- (11-20)-oriented Na2PtC2 surface [No. 164], 4.5 Å film: DFT-LDA (remark: doubtful: it includes the strain energy of another functional's geometry) surface energy per unit area 0.47 J/m²
- IrCo3 [No. 187], neutral Co-on-Ir antisite, 36-atom cell: GGA-PBE mean density of states in a window of roughly ±0.4 eV centred on EF 1.142 states/eV per atom, spin polarization around the Fermi energy -19.51 %, total spin magnetic moment of the cell 45.81 μB, largest on-site spin moment 1.699 μB
- ordered WSe1.5Te0.5 [No. 156], neutral Se-on-W antisite (next to 6 Se), 24-atom cell: DFT-LDA total spin magnetic moment of the cell 0.000 μB, largest on-site spin moment 0.000 μB
- Sn3N4 (tin nitride) [No. 159], neutral N vacancy (site 4 of 4), 28-atom cell: HSE (remark: doubtful) total spin magnetic moment of the cell 0.000 μB, largest on-site spin moment 0.000 μB
- Y6TaNbO14 [No. 12]: GGA-PBE mass density 5.812 g/cm³, average nearest-neighbor distance ⟨dNN⟩ 2.102 Å, unit-cell parameter a 10.54 Å, lattice parameter b 7.447 Å, c-axis lattice parameter 7.509 Å, conventional unit-cell parameter β 90.02 °
- ScAl2InO6 [No. 146]: GGA-PBEsol (remark: doubtful) mh* (harmonic average over directions) 1.924 m_e
- Cd2HgS2Se [No. 156]: HSE theoretical max. energy gap near EF 1.012 eV, theoretical highest occupied to lowest unoccupied eigenvalue gap 1.012 eV
- Sc5InN6 [No. 65], C substitutional on N (site 1 of 4), 1 in 12: B3LYP theoretical max. energy gap near EF 0.559 eV, theoretical highest occupied to lowest unoccupied eigenvalue gap 0.000 eV
- (010)-oriented Li2MnO2F surface [No. 9], 4.4 Å film: LDA+U largest on-site spin moment 3.752 μB
- Li2CaSiO4 (lithium calcium silicate) [No. 121], (100) surface, 7.5 Å film: r²SCAN surface energy per unit area 1.22 J/m²
- SiGe [Imm2], under -1% of biaxial strain in the (001) plane ({10-10} on the underlying hexagonal axes): mBJ theoretical max. energy gap near EF 0.710 eV, theoretical highest occupied to lowest unoccupied eigenvalue gap 0.710 eV [measured: Si0.5Ge0.5 (alloy, amorphous): optical gap = 1.45 eV (film, hydrogenated a-Si,Ge:H, about 50 at.% Ge, glow discharge, Tauc plot)]
- LiBiO3 [R-3c]: PBEsol+D3 ΔHf -1.22 eV atom⁻¹
- VSe2, Ti substituting for V in a sheet, under +1.6% of biaxial strain in its plane, 1 in 12: MACE-MPA-0 (machine-learned potential) (remark: not the ground state) substitution energy -1.18 eV
- BP (boron phosphide), (110) thin film, about 10 Å thick: HSE06@PBE electron affinity χ 4.73 eV
- (110)-oriented zircon-type BNbO4 surface, 4.4 Å film: GGA-PBE average nearest-neighbor distance ⟨dNN⟩ 1.585 Å, extent of the slab's atomic coordinates along the surface normal 4.013 Å, minimum interatomic distance 1.477 Å
- V2MoRu [No. 225], neutral Ru vacancy, 32-atom cell: GGA-PBEsol mean density of states in a window of roughly ±0.4 eV centred on EF 0.649 states/eV per atom